Simulation summary

Calculations on subsurface interstitial O under the Si-terminated C54-TiSi2(111) surface (axes a < b < c, the most weakly bound atom of an adsorbed layer of 10.3 O atoms/nm² (7 per cell), with the others left on the surface, most stable site up to 2.15 Å deep) with BEEF-vdW on rescaled rev-vdW-DF2 geometries (remark: the same calculation in rev-vdW-DF2 missed its lab check on pure metals; the clean surface is partly reconstructed; metastable, as a structure with another adatom moved lies lower; reference state: metastable, as a structure with one of the layer's atoms under the surface lies lower) yield an energy relative to O on the surface of 0.78 eV.
Calculations on atomic oxygen incorporated interstitially just below the Al-terminated (001) facet of θ-CuAl2 (the most weakly bound atom of an adsorbed layer of 9.6 O atoms/nm² (7 per cell), with the others left on the surface, most stable site 2.15 to 5 Å deep) with BEEF-vdW on rescaled rev-vdW-DF2 geometries (remark: the same calculation in rev-vdW-DF2 missed its lab check on pure metals; the layer reconstructs the surface, and other reconstructions may be lower; a whole plane shifted sideways, so it may depend on the slab's size) yield an energy relative to O on the surface of 0.50 eV.
Calculations on a subsurface O interstitial in IrAl(110) (Al/Ir termination) (the most weakly bound atom of an adsorbed layer of 5.9 O atoms/nm² (3 per cell), with the others left on the surface, most stable site 2.15 to 4.3 Å deep) with RPBE on rescaled rev-vdW-DF2 geometries (remark: the same calculation in rev-vdW-DF2 missed its lab check on pure metals; a whole plane shifted sideways, so it may depend on the slab's size) yield an energy relative to O on the surface of 3.77 eV.
With r2SCAN+rVV10 on rescaled rev-vdW-DF2 geometries, we obtain for subsurface interstitial O under the Ru(0001) surface (the most weakly bound atom of an adsorbed layer of 5.2 O atoms/nm² (3 per cell), with the others left on the surface, most stable site 2.15 to 4.3 Å deep) (remark: the same calculation in rev-vdW-DF2 missed its lab check on pure metals) an energy relative to O on the surface of 3.75 eV.
With BEEF-vdW on rescaled rev-vdW-DF2 geometries, we obtain for interstitial O in the subsurface of Si-terminated tetragonal WSi2(112) (the most weakly bound atom of an adsorbed layer of 9.7 O atoms/nm² (8 per cell), with the others left on the surface, most stable site up to 2.15 Å deep) (remark: the same calculation in rev-vdW-DF2 missed its lab check on pure metals; the layer reconstructs the surface, and other reconstructions may be lower; metastable, as a structure with another adatom moved lies lower) an energy relative to O on the surface of 1.80 eV.
Calculations on subsurface interstitial O under the Ru/Si-terminated CsCl-type RuSi(110) surface (the most weakly bound atom of an adsorbed layer of 5.5 O atoms/nm² (4 per cell), with the others left on the surface, most stable site 2.15 to 4.3 Å deep) with RPBE on rescaled rev-vdW-DF2 geometries (remark: the same calculation in rev-vdW-DF2 missed its lab check on pure metals; the layer reconstructs the surface, and other reconstructions may be lower) yield an energy relative to O on the surface of 3.45 eV.
Calculations on a subsurface O interstitial in NiAl(110) (Al/Ni termination) (the most weakly bound atom of an adsorbed layer of 5.7 O atoms/nm² (4 per cell), with the others left on the surface, most stable site up to 2.15 Å deep) with rev-vdW-DF2 (remark: this method missed its lab check on pure metals; reference state: metastable, as a structure with another adatom moved lies lower) yield an energy relative to O on the surface of 1.31 eV.
With rev-vdW-DF2, we obtain for a subsurface O interstitial in CoAl(110) (Al/Co termination) (the most weakly bound atom of an adsorbed layer of 10.3 O atoms/nm² (7 per cell), with the others left on the surface, most stable site 2.15 to 4.3 Å deep) (remark: this method missed its lab check on pure metals; magnetic, but relaxed without spin; reference state: magnetic, but relaxed without spin) an energy relative to O on the surface of 2.35 eV.